According to PBE, gamma-molybdenum monocarbide has a formation energy of -0.20 eV per atom. Experimentally, it has a formation enthalpy of -8.4 kJ/mol (simple hexagonal, 298 K).

According to PBE+D3(BJ), Au2ZnSiO4 (space group P-3m1, #164) has a formation energy of -0.96 eV per atom.

According to PET-MAD-S 1.6 (machine-learned potential), ZnHgB4C2Si2 (space group Pm, #6) has a formation energy of 0.39 eV per atom.

At the PBE level, CuGaPCl (space group I2_12_12_1, #24) shows a formation energy of -0.34 eV per atom.

At the r2SCAN level, ZnCd3O4 (space group P-43m, #215) shows a formation energy of -1.26 eV per atom.

According to PBEsol, Ba4Pd8P3NSb4 (space group I4mm) has a formation energy of -0.60 eV per atom.

According to PBE, MgZn3Cd2O6 (space group Cm) has a formation energy of -1.47 eV per atom.

According to LDA, KNi2Se2 (space group I4/mmm, #139) (remark: doubtful: it includes the strain energy of another functional's geometry) has a formation energy of -0.55 eV per atom.

According to PBEsol, SrLa (space group P-6m2) has a formation energy of 0.17 eV per atom.

At the PET-MAD-S 1.6 (machine-learned potential) level, Ge3Sn2SiN8 (space group Pm, #6) shows a formation energy of -0.19 eV per atom.

At the r2SCAN level, Ti3SiO8 (space group Immm, #71) shows a formation energy of -3.20 eV per atom.

At the PBEsol level, La2MnGa6 (space group Fm-3m, #225) shows a formation energy of -0.58 eV per atom.

According to PBEsol, ilmenite-type ZnTiO3 (space group R-3) has a formation energy of -2.48 eV per atom. Experimentally, ZnTiO3 (R-3) has a formation enthalpy of -309.1 kcal/mol (298 K).

At the PBE level, CdHg6Se2Te5 (space group R3m, #160) shows a formation energy of -0.21 eV per atom.

At the r2SCAN level, Mg2STe (space group P3m1, #156) (remark: doubtful: it includes the strain energy of another functional's geometry) shows a formation energy of -1.30 eV per atom.

At the PBE+D3(BJ) level, clinopyroxene magnesium metagermanate (space group C2/c, #15) (remark: doubtful: it includes the strain energy of another functional's geometry) shows a formation energy of -2.19 eV per atom. Measurements on MgGeO3 (phase not stated) find a formation enthalpy of -1208.3 kJ/mol (298 K).

At the LDA level, an isolated sheet of CrFeBr6 (space group R3, #146) (1 layer thick) (remark: not the ground state; doubtful: it includes the strain energy of another functional's geometry) shows a formation energy of -0.88 eV per atom.

At the PBE level, K3RbSeS4 (space group R3m, #160) shows a formation energy of -0.68 eV per atom.

According to LDA, Hg2Zn2Se2TeS (space group R3m, #160) has a formation energy of -0.34 eV per atom.

At the MACE-MPA-0 (machine-learned potential) level, Mg5ZnS2Se3Te (space group Pm, #6) shows a formation energy of -1.12 eV per atom.

At the PET-OMat-S (machine-learned potential) level, Ni6CuIn5 (space group Pmm2) shows a formation energy of -0.13 eV per atom.

At the PW91 level, TiVSi4 (space group Amm2, #38) (remark: doubtful: it includes the strain energy of another functional's geometry) shows a formation energy of -0.38 eV per atom.

At the PBEsol level, TiIn3O6 (space group R3, #146) shows a formation energy of -1.92 eV per atom.

At the PBE+D3 level, LiBi8InTe14 (space group P2/m, #10) (remark: doubtful: it includes the strain energy of another functional's geometry) shows a formation energy of -0.29 eV per atom.

At the PET-OMat-S (machine-learned potential) level, CoNiSi (space group Pmn21) shows a formation energy of -0.49 eV per atom.

According to r²SCAN+D3(BJ), a sheet of α-AgF2 (space group Pbca) (1 layer) has a formation energy of -1.14 eV per atom.

According to PBE, TaVRu2 (space group P4/mmm, #123) (remark: doubtful: it includes the strain energy of another functional's geometry) has a formation energy of -0.26 eV per atom.

At the PBEsol level, Pb4Sn2Sb2O13 (space group Imm2) shows a formation energy of -1.55 eV per atom.

According to PBEsol, Tl2NiSnTe4 (space group I-42m, #121) has a formation energy of -0.08 eV per atom.

According to SevenNet-0 (machine-learned potential), Al4B4As5PSb2 (space group P1, #1) has a formation energy of -0.03 eV per atom.

At the PBE level, SrZn2Si2 (space group Imm2, #44) shows a formation energy of -0.23 eV per atom.

According to r²SCAN+SOC, IrPtGeSi (space group Pmc2_1, #26) (remark: doubtful: it includes the strain energy of another functional's geometry) has a formation energy of -0.56 eV per atom.